First-principles data

When the cesium thallium bromide CsTlBr3 (Pm-3m) is calculated with PBE, the formation energy is -1.21 eV/atom.

We ran SevenNet-l3i5 (machine-learned potential) on N substituting for O in HfO2 (P42/nmc) (1 in 16) and found that its substitution energy is 5.22 eV.

We ran PBE+D3(BJ) on a neutral Te vacancy (site 3 of 3) in Bi2Sb2Se3Te3 (Cm) (30-atom cell, from the pure elements) and found that its formation energy is 1.79 eV.

When the (110) surface of L10 CoNi (P4/mmm) (10.3 Å film) is calculated with LDA (remark: doubtful), the spin polarisation near the Fermi level is -78.38 %.

When SiV2MoO10 (P-4) is calculated with PBE+D3(BJ), the lattice constant a is 6.286 Å, the lattice constant c is 4.440 Å, the density is 3.653 g/cm³, the mean distance to the nearest neighbour is 1.679 Å and the mean spacing of the layers is 4.440 Å.

When zincblende MgO is calculated with PBE, the formation energy is -2.63 eV/atom. In the lab, MgO (periclase, Fm-3m) shows a formation enthalpy of -143.84 kcal/mol.

We ran PBEsol on Si-site Sb (Sb_Si) (site 1 of 4) in SnSi4C5 (P3m1) (1/16 substitution) (remark: doubtful) and found that its substitution energy is 3.69 eV.

We ran PBE+D3(BJ) on a freestanding sheet of vanadium hafnium sulfide VHfS4 (P2/m) (1L) and found that its mean distance to the nearest neighbour is 2.424 Å, its height between the outermost atoms is 2.985 Å, its lattice constant a is 3.424 Å and its lattice constant b is 5.945 Å.